Ca2RhSnGe (C2/m) / r²SCAN / Im ε$_{inter}$ at ħω = 3 eV 8.5 / Im ε$_{inter}$ at ħω = 5 eV 5.7
Na4Si23 (Pm-3n) / r²SCAN / average QTAIM atomic volume of Na 10.8 Å³ / average QTAIM atomic volume of Si 21.2 Å³
Ca$_{2}$IrBiN (P4/mmm, tetragonal) / r²SCAN / electronic DOS at the Fermi energy 0.46 per eV per atom
CuSc7S5 (Cmcm) / r²SCAN / copper 3d density of states at the Fermi energy per eV per copper atom 0.15 / scandium 3d density of states at the Fermi energy per eV per scandium atom 0.86 / sulfur 3p density of states at the Fermi energy per eV per sulfur atom 0.064
MgPd$_{5}$Si$_{2}$ (Immm, orthorhombic) / r²SCAN / Im ε$_{inter}$ at ħω = 3 eV 9.1 / Im ε$_{inter}$ at ħω = 5 eV 5.8
Ti3NTe (Cmcm) / r²SCAN / average QTAIM atomic volume of Ti 11.4 Å³ / average QTAIM atomic volume of N 12.2 Å³ / average QTAIM atomic volume of Te 28.8 Å³
NaAgSbBr$_{6}$ (P312, trigonal) / r²SCAN+rVV10 / electronic DOS at the Fermi energy 0.59 per eV per atom
ordered AlTeBr$_{0.5}$Cl$_{0.5}$ (Cm, monoclinic) / r²SCAN+rVV10 shifted to the HSE06 gap / direct absorption edge (α = 1 μm⁻¹) 3.64 eV / calculated onset–gap separation (E$_{onset}$ − E$_{gap}$) 0.72 eV / direct absorption edge (α = 10 μm⁻¹) 3.97 eV / α at 589 nm (direct transitions only) 0.00 per μm / maximum theoretical PV efficiency for a 0.5-micrometer-thick absorber (direct absorption only) 1.1 %
Y$_{4}$RhIr$_{3}$ (P4/mmm, tetragonal) / r²SCAN / mean Bader effective charge Q$_{B}$ of Y 1.68 e / mean Bader effective charge Q$_{B}$ of Rh -1.36 e / mean Bader effective charge Q$_{B}$ of Ir -1.78 e
Gd$_{2}$O$_{2}$Se (P-3m1, trigonal) / r²SCAN / avg. spin mag. moment per Gd (own + induced) 7 μ_B
GdPaMn$_{4}$Si$_{4}$ (P4/mmm, tetragonal) / r²SCAN / absolute local spin moment on Gd including SOC 7.11 μ_B / absolute local spin moment on Mn including SOC 3.21 μ_B / net spin magnetic moment including spin–orbit interaction 7.40 μB per formula unit
NiIr (C2/m, monoclinic) / r²SCAN (remark: metallic, and in good metals electrons carry most of the heat) / Pugh's ductility index (B/G) 2.06 / longitudinal wave speed c$_{L}$ 5.40 km s⁻¹ / sound velocity v$_{T}$ (shear mode) 2.93 km s⁻¹ / average sound velocity 3.27 km s⁻¹ / Θ$_{D}$ 419 K / theoretical minimum κ$_{L}$ 1.2 W/mK